First-principles data

| compound | space group | system | theory | remark | result |
|---|---|---|---|---|---|
| the gas-phase protolysis InF3 + (CH3)3CNH2 → In((CH3)3CNH)F2 + HF | - | - | collision-limit rate theory on CCSD(T)//ωB97X-D3(BJ) | the same calculation in ωB97M-V missed its lab check on rates; no saddle was found, and the real rate may be far lower; the pair may be trapped as a complex | log10 k∞ at 100 °C (upper limit, k∞ in cm³ molecule⁻¹ s⁻¹) -11.1; log10 k∞ at 200 °C (upper limit, k∞ in cm³ molecule⁻¹ s⁻¹) -10.9; log10 k∞ at 300 °C (upper limit, k∞ in cm³ molecule⁻¹ s⁻¹) -10.8; log10 k∞ at 400 °C (upper limit, k∞ in cm³ molecule⁻¹ s⁻¹) -10.7 |
| O_i point defect near the interface of a-Al₂O₃ on a-In₃GaZn₂O₈ | - | 2.5 Å into the amorphous In3GaZn2O8 from interface 2, bonded to 1 Ga + 2 In + 1 Zn at charge +1, bonded to 3 In + 1 Zn at charge -2, Fermi level at the VBM of amorphous In3GaZn2O8, against O2 molecules | HISS | one site in one model; not checked against measurements | E_f (q = 0) 0.91 eV; E_f (q = -2) 5.72 eV |
| amorphous indium tungsten oxide (In:W = 14:1 in atomic ratio) with interstitial hydrogen | - | Fermi energy at EC, chemical potential set by ½H₂ | DD-PBE0 | a learned potential made the glass; not checked against measurements; single trapped electrons weren't searched, and may be lower in hybrids; some of its traps are shallow in r2SCAN, and may ionise in a larger cell | σ of the defect formation energy E^f over all sampled sites for q = -1 0.38 eV |
| 2×1 reconstruction of the clean Ge(001) surface | - | reaction B(CH3)3(g) → B(CH3)2* + CH3* (dissociative adsorption; the two halves go to the two atoms of one dimer) at whichever two nearby dimer atoms give the lowest path (bare Ge and bare Ge), cell cross-section 2.56 nm² parallel to the surface | HSE06-D3(BJ)//r2SCAN+rVV10 | r2SCAN+rVV10 missed its lab check on barriers | energy barrier measured from the adsorbed state 0.57 eV; saddle-point energy relative to the separated reactants 0.01 eV; energy barrier of the reverse step 1.28 eV; overall energy barrier (largest rise from any state to a later one) 0.57 eV |
| Pt(CH3)3Cp adsorbed on Si-terminated PtSi(011) (axes b < a < c) precovered with 3.8 CH3 per nm² | - | 1.58 nm² of surface per periodic cell | optB88-vdW//rev-vdW-DF2 | the same calculation in rev-vdW-DF2 missed its lab check on clean surfaces; it binds differently on the clean surface | ΔΔE_ads vs. clean surface (positive = weaker binding) -0.87 eV |
| Ge vacancy with added 4 H near the interface of pseudomorphic Si0.5Ge0.5 on Si(001) | - | within Si₀.₅Ge₀.₅, 3.5 Å from interface no. 1 | HISS | one site in one model; a nearby site is lower; a lower state of another sort isn't counted; not checked against measurements | total energy gain from adding 4 free H atoms, charge state 0 throughout 11.73 eV; binding energy relative to 4 atomic H (positive if bound), EF = 0 at the Si₀.₅Ge₀.₅ VBM 11.73 eV |
| β-Si₃N₄ | #176 | osmium-on-silicon substitution, charge +1, spin 1/2, about Cs symmetry, nucleus: N with 2 Si at 1.75 Å and 1 Os at 1.96 Å, 1.96 Å from the atom with the most spin | DD-PBE0 on HSE06 geometries | - | ¹⁴N isotropic hyperfine coupling constant -4.53 MHz; dipolar hyperfine coupling T of ¹⁴N (A∥ = A_iso + 2T) 1.35 MHz; ¹⁴N nuclear quadrupole coupling constant -2.95 MHz; Voronoi spin population of the atom 0.026 electrons |
| reaction Si3H8* → SiH3SiH2* + SiH3* on Si-terminated tetragonal MoSi2(112) precovered with 3.6 (Cp) per nm² | - | 1.65 nm² of surface per periodic cell | harmonic transition-state theory on rev-vdW-DF2 | this method missed its lab check on clean surfaces' barriers; the layer rearranges into a higher form than its reference, and a lower one may exist; the barrier may be too high, as the path starts above the reactants' lowest state; the search may have missed a lower arrangement of the layer | 300 °C reverse rate constant per site at unit coverages, log10(k/s⁻¹) 0.4 |
| amorphous Ga-Zn oxide (Ga:Zn = 2:1) | - | Ga atom (bonded to 4 O; 2.03 Å from the defect) at an O vacancy (charge +2; the missing O was bonded to 2 Ga and 1 Zn; nearest metals Ga at 1.9 Å, Ga at 2.0 Å, Zn at 2.0 Å, Zn at 3.2 Å and Ga at 3.3 Å) | LAK on r2SCAN geometries | such values missed their lab check; a learned potential made the glass; includes a lasting rearrangement of the glass | ⁷¹Ga QCC (C_Q) -17.5 MHz |
| gaseous GaBrI | - | name: bromoiodogallium | binary-encounter-Bethe (BEB) theory on G0W0 levels//ωB97X-D3(BJ) | not checked against measurements | Maxwell-averaged electron ionisation rate coefficient ⟨σv⟩ at Te = 2 eV 6.7e-16 m³/s; Maxwell-averaged electron ionisation rate coefficient ⟨σv⟩ at Te = 3 eV 4.8e-15 m³/s; Maxwell-averaged electron ionisation rate coefficient ⟨σv⟩ at Te = 5 eV 2.7e-14 m³/s; Maxwell-averaged electron ionisation rate coefficient ⟨σv⟩ at Te = 10 eV 1.2e-13 m³/s |
| amorphous-phase Ga₂O₃ | - | O atom (bonded to 3 Ga; 3.40 Å from the defect) at an O vacancy holding two H (charge +2; as one H on metal and a hydroxyl; the missing O was bonded to 3 Ga; nearest metals Ga at 1.9 Å, Ga at 2.3 Å, Ga at 2.5 Å, Ga at 2.7 Å and Ga at 2.9 Å) | HSE06 on r2SCAN geometries | such values missed their lab check; a learned potential made the glass | ¹⁷O quadrupole coupling constant (C_Q) 5.44 MHz |
| ZrN(100) slab, initially bare, with O surface coverage of 1.2 atoms per square nanometre | - | simulation cell with a 0.84 nm² cross-section parallel to the surface | r2SCAN+rVV10 | a rebuilt layer, which a real surface needn't reach; from a provisional projection | ICOHP_avg,before of retained Zr–N back bonds for surface Zr that ends up bonded to 1 added O -3.58 eV; post-modification mean ICOHP of surviving back bonds to N at surface Zr bonded to 1 added O -2.91 eV |
| bare In0.5Ga0.5As(110) | - | O atom (bonded to C, and to Ga of the surface; accepting an H bond from O) of intact adsorbed acetylacetone (enol), coverage 0.69 per nm² | r2SCAN+rVV10 | the alloy is an ordered stand-in | bonded O–C distance 1.28 Å; r(O_ads–Ga_surf) 2.08 Å; H-to-acceptor distance in the hydrogen bond received from oxygen 1.54 Å; height above the topmost non-hydrogen atom of the adsorbate-free surface 1.0 Å |
| amorphous SiO2 of low density | - | reaction Si-O + HCl → Si-Cl + H-O of one molecule with one Si-O bond, lowest found in a search over such bonds | PBE0-D3(BJ) on r2SCAN+rVV10 geometries | barely checked against measurements; the glass is a bond-switching model; probably about 0.2 eV too low, to judge by coupled cluster on molecules; the attacked bond doesn't fully break | saddle-point energy (isolated molecule + pristine glass taken as zero) 0.63 eV |
| reaction Zr(CH2)(CH3)Cp2* → Zr(CH3)Cp2* + CH2* on Al-terminated D023-ZrAl3(110) | - | - | harmonic transition-state theory on r2SCAN+rVV10//rev-vdW-DF2 | the same calculation in rev-vdW-DF2 missed its lab check on barriers; the barrier may be too low, as DFT didn't follow the whole path | log10 k_fwd (s⁻¹) at 200 °C 1.8; log10 k_fwd (s⁻¹) at 300 °C 3.8; log10 k_fwd (s⁻¹) at 400 °C 5.2; 300 °C reverse rate constant per site at unit coverages, log10(k/s⁻¹) 2.5 |
| alpha-Al₂O₃ | - | diffusion of interstitial hafnium, path: the lowest for long-range travel along one line, charge +2 | DFT-PBEsol | not checked against measurements | lowest eigenvalue of the saddle-point elastic dipole tensor relative to the orientation-averaged ground state (positive for lattice expansion) -11.3 eV; intermediate principal component of the activation elastic dipole, saddle point minus orientation-averaged ground state (positive if it expands the crystal) 2.2 eV; largest eigenvalue of ΔPij = Pij(saddle) − ⟨Pij(ground state)⟩ averaged over orientations (positive for lattice expansion) 12.7 eV |
| InGaZnO₄ (amorphous, surface OH: 6.9 nm⁻²) | - | band of the Ga-O stretch of O bonded to Ga, Hf, In and Zn (mixed with the Zn-O stretch of O bonded to Ga, Hf, In and Zn; one mode per cell) at the reacting site after the step O-HfCl3* + H2O → O-HfCl2(OH)* + HCl (earlier: HfCl4 binds at O-H and loses Cl as HCl), cell covering 1.2 square nanometres | r2SCAN+rVV10 | such values missed their lab check in r2SCAN+rVV10; one small patch, and a learned potential made the glass; other bonds also changed, which the equation doesn't show; the product may have lower forms | ω_harm 603 cm^-1; harmonic wavenumber after deuteration (H → D) 601 cm^-1 |
| gaseous YCl2(OtBu) | - | name: (tert-butoxo)dichloroyttrium | binary-encounter-Bethe (BEB) theory on Hartree-Fock orbitals with an ωB97M-V threshold | not checked against measurements | peak total electron-impact ionisation cross-section 21.7 Å²; peak position of the electron-impact ionization cross section 76 eV |
| bare Ir(111) substrate | - | ordered monolayer of the phosphonic acid C18H39O3P (R-PO(OH)2 → RPO3* + H2, R = octadecyl), 4.49 molecules/nm², 2 per cell | optB88-vdW on rev-vdW-DF2 geometries | not checked against measurements; a thicker slab probably binds a little more strongly | grafting energy per molecule from the vapour onto the ungrafted surface (favourable when negative) -3.06 eV |
| post-reaction complex of the ligand exchange PtH(CH₃)(CO)₂ + AlH₃ → PtH₂(CO)₂ + AlH₂(CH₃) in the gas phase | - | in the singlet electronic state | PW6B95-D3(BJ)//ωB97X-D3(BJ) | not checked against measurements | ΔH(298 K) relative to separated reactants -119.6 kJ/mol |
| Ruddlesden-Popper Ba4Hf3O10 | - | (001) film at +2% biaxial strain, space group Cmce, the ideal Ruddlesden-Popper cell's axes a ≤ b, single domain at 0 K and fixed strain | DFT (LDA) | not checked against measurements; functionals give different space groups | out-of-plane differential permittivity averaged over fields from −1 to +1 MV/cm 22.2; out-of-plane induced polarization at 1 MV/cm 1.88 μC/cm²; energy-storage density W at 1 MV/cm normal to the film 0.94 J/cm³ |
| SiH₂I₂* on Si-terminated NbSi₂(10-12) precovered by CH₃O* at 7.8 nm⁻² | - | 1.53 nm² of surface per periodic cell | r2SCAN+rVV10//rev-vdW-DF2 | the same calculation in rev-vdW-DF2 missed its lab check on clean surfaces; the surface itself rearranges; it may split as it lands | energy of adsorption (negative = exothermic) -0.40 eV |
| WC | P-6m2 | WC-type structure, in compression along [2-1-10], other stresses relaxed | DFT-r2SCAN | the structure may change to another form before the highest stress; past the first instability in r2SCAN | transverse strain perpendicular to the loading direction and to [0001] at 22% compressive strain 6.9 %; transverse strain perpendicular to the loading direction and to [0001] at 23% compressive strain 7.2 %; transverse strain perpendicular to the loading direction and to [0001] at 24% compressive strain 7.5 %; transverse strain perpendicular to the loading direction and to [0001] at 26% compressive strain 8.1 %; transverse strain perpendicular to the loading direction and to [0001] at 28% compressive strain 9.4 %; transverse strain perpendicular to the loading direction and to [0001] at 30% compressive strain 10.2 % |
| γ-InSe (R3m) with 6.25 % of the In atoms substituted by Sn, i.e. 1.1×10²¹ Sn per cm³ | - | bulk layered host, neutral dopants in periodic supercell geometry at the site neighboring 3 Se and 1 In (top half of the layer in z), lattice held at undoped r2SCAN+rVV10 values, site sym. 3m, w/o SOC | r2SCAN on r2SCAN+rVV10 geometries | not checked against measurements; another form is close in energy, and other methods may prefer it; its carriers are neither clearly free nor bound | host-core-aligned shift of the valence band maximum (VBM) with doping -0.052 eV; unfolded spectral weight of the valence band maximum 98 %; VBM weight on Sn 1.4 % |
| parallel AbC AbC-stacked bilayer ZnBr₂ (CdI₂-type) | - | sites labeled bottom to top, uppercase for anions and lowercase for cations | r2SCAN+rVV10 | - | vertical distance between the nearest atomic planes of adjacent layers 3.293 Å; layer-breathing mode (LBM) frequency for rigid layers 27.9 cm^-1 |
| H:Si₀.₅Ge₀.₅(100)-(2×1) with both atoms of every dimer singly H-terminated | - | surface Ge atom (bonded to H and 2 Ge, and to Zn of the adsorbate; 0.1 Å above the adsorbate-free surface's top heavy atom) beside reacted ZnMe2 (split into CH3Zn (on Ge) and CH3 (on Si)), coverage 0.82 × 10¹⁴ cm⁻² | r2SCAN+rVV10 | one random arrangement of the alloy; other products may be lower | bonded Ge–H distance 1.55 Å; length of the Ge–Ge bond 2.45 Å; surface–adsorbate Ge–Zn bond length 2.36 Å |
| fluorite CaF₂ | - | complex of a lanthanum-on-calcium substitution and an oxygen-on-fluorine substitution, charge 0, C3v symmetry, local vibrational mode: the only one, mainly a stretch of La-O | DFT-r2SCAN | - | harmonic vibrational wavenumber 550 cm^-1; ω_harm (¹⁶O→¹⁸O at defect O) 526 cm^-1 |
| interstitial O atom beneath the Ru(10-10) surface | - | O adlayer at 14.4 at./nm² (10 at./cell), most weakly held atom buried at its energetically preferred site 2.15–4.3 Å down, rest of the layer still on the surface | RPBE on rescaled rev-vdW-DF2 geometries | the same calculation in rev-vdW-DF2 missed its lab check on pure metals; reference state: metastable, as a structure with a displaced host atom lies lower | energy relative to adsorbed O 0.90 eV |
| hydroxylated monoclinic HfO2(-111), with 2.3 terminal OH and 2.3 bridging OH per nm² | - | band of the torsion of OH bonded to Hf (mixed with the Hf-O stretch of OH bonded to Hf; one mode per cell) at the reacting site before the step O-H* + AlEt3 → O-AlEt2* + C2H6, 1.3 nm² cell | r2SCAN+rVV10 | such values missed their lab check in r2SCAN+rVV10 | ω_harm 533 cm^-1 |
| oxygen-vacancy–hydrogen complex near the interface of SiO₂-capped polar GaN | - | GaN(0001)/a-SiO₂, Ga face, interface 1, distance 5.8 Å into a-SiO₂ | DFT-HSE06 | one site in one model; the passivant doesn't stay bonded at the defect; the defect moves or rebonds away from this site; not checked against measurements | binding energy of H in the p-type limit (EF at the GaN VBM, free-atom reference, positive if bound) 4.94 eV; binding energy relative to an isolated H atom with the Fermi level at midgap of GaN (positive = bound) 3.33 eV |
| H₂O₂* → 2 OH* on O-precovered Rh(111) (11.9 O/nm²) | - | 1.01 nm² of surface per periodic cell | harmonic transition-state theory on RPBE//rev-vdW-DF2 | - | log10 k_fwd (s⁻¹) at 200 °C 8.6; log10 k_fwd (s⁻¹) at 300 °C 9.4; log10 k_fwd (s⁻¹) at 400 °C 9.9; 300 °C reverse rate constant per site at unit coverages, log10(k/s⁻¹) 2.5 |
| Si(111), with one H on each top Si atom | - | etch step (*Si)SiBr3 + HBr(g) → *SiH + SiBr4(g) (HBr breaking the last Si-Si back bond), 1.15 nm² cell | rev-vdW-DF2//r2SCAN+rVV10 | not checked against measurements | E_ads = E(surface + reactant) − E(surface) − E(reactant) -0.24 eV; ΔE_rxn with reactants and products at infinite separation -0.25 eV |